Formula & Space group & Method & Result \\
\hline
AlPO$_{4}$ & #4 & the RPA on two polymorphs & RPA correction to the energy difference E − E$_{start}$ 0.0 meV atom⁻¹; energy with respect to the starting phase in the random-phase approximation 0.0 meV atom⁻¹ \\
phenacite-type Ge$_{3}$N$_{4}$ & - & the RPA on two polymorphs & RPA correction to the energy difference E − E$_{start}$ 0.0 meV atom⁻¹; energy with respect to the starting phase in the random-phase approximation 0.0 meV atom⁻¹; reduction in the energy above the starting structure due to the RPA correction 0.0 meV atom⁻¹ \\
orthorhombic perovskite SrZrO$_{3}$ & #62 & the RPA on two polymorphs & RPA correction to the energy difference E − E$_{start}$ 0.0 meV atom⁻¹; energy with respect to the starting phase in the random-phase approximation 0.0 meV atom⁻¹ \\
Bi2ZnTiO6 & Cm & the RPA on two polymorphs & RPA correction to the energy difference E − E$_{start}$ 0.0 meV atom⁻¹; energy with respect to the starting phase in the random-phase approximation 0.0 meV atom⁻¹ \\
tetragonal scheelite BiVO$_{4}$ & - & the RPA on two polymorphs & RPA correction to the energy difference E − E$_{start}$ 0.0 meV atom⁻¹; energy with respect to the starting phase in the random-phase approximation 0.0 meV atom⁻¹ \\
zircon-type DyVO$_{4}$ & - & the RPA on two polymorphs & RPA correction to the energy difference E − E$_{start}$ 0.0 meV atom⁻¹; energy with respect to the starting phase in the random-phase approximation 0.0 meV atom⁻¹ \\
gamma-Ca$_{2}$SiO$_{4}$ & - & the RPA on two polymorphs & RPA correction to the energy difference E − E$_{start}$ 0.0 meV atom⁻¹; energy with respect to the starting phase in the random-phase approximation 0.0 meV atom⁻¹; reduction in the energy above the starting structure due to the RPA correction 0.0 meV atom⁻¹ \\
TeO3 & R-3c & the RPA on two polymorphs & RPA correction to the energy difference E − E$_{start}$ 0.0 meV atom⁻¹; energy with respect to the starting phase in the random-phase approximation 0.0 meV atom⁻¹ \\